{"compound": "AgScSe2", "space_group": "P-421m", "method": "DFT-r2SCAN", "stiffness matrix element C11 [GPa]": 98.2, "stiffness matrix element C12 [GPa]": 44.4, "stiffness matrix element C13 [GPa]": 52.9, "stiffness matrix element C33 [GPa]": 92.7, "stiffness matrix element C44 [GPa]": 35.2, "stiffness matrix element C66 [GPa]": 36.3}
{"compound": "Mn₃AlB₄", "space_group": "Pmmm, orthorhombic", "method": "DFT-r2SCAN", "stiffness matrix element C44 [GPa]": 182, "stiffness matrix element C55 [GPa]": 146, "stiffness matrix element C66 [GPa]": 158}
{"compound": "KZn(HPO₄)(H₂PO₄)·H₂O", "space_group": "P1̄, triclinic", "method": "DFT-r2SCAN", "stiffness matrix element C11 [GPa]": 50.6, "stiffness matrix element C12 [GPa]": 21.0, "stiffness matrix element C13 [GPa]": 26.8, "stiffness matrix element C22 [GPa]": 47.8, "stiffness matrix element C23 [GPa]": 23.3, "stiffness matrix element C33 [GPa]": 37.4}
{"compound": "MnCu₇Al₄", "space_group": "P1̄, triclinic", "method": "DFT-r2SCAN", "volume per atom [A^3/atom]": 12.7}
{"compound": "MnAu₄", "space_group": "Immm, orthorhombic", "method": "DFT-r2SCAN", "abs. cross section per particle volume (small sphere in water, 400–700 nm) [μm²/μm³]": 20, "abs. cross section per particle volume (small sphere in water, 700–1350 nm) [μm²/μm³]": 5.4}
{"compound": "La₂RhCu", "space_group": "Amm2, orthorhombic", "method": "DFT-r2SCAN", "shear modulus μ [GPa]": 16.2, "Young's modulus of elasticity [GPa]": 45.0, "Poisson's ratio": 0.39, "density [g cm⁻³]": 7.62, "hydrostatic bulk modulus [GPa]": 67.3, "universal anisotropy index A^U": 0.93}
{"compound": "LaCu₂SnSb", "space_group": "P4/nmm, tetragonal", "method": "DFT-r2SCAN", "average Bader volume per La atom [Å³]": 23.3, "average Bader volume per Cu atom [Å³]": 16.0, "average Bader volume per Sn atom [Å³]": 24.5, "average Bader volume per Sb atom [Å³]": 27.9}
{"compound": "Nd4MnOSe6", "space_group": "P63mc", "method": "r²SCAN shifted to the HSE06 gap", "n_o(589 nm)": 2.90, "n (E ∥ c, λ = 589 nm)": 2.98}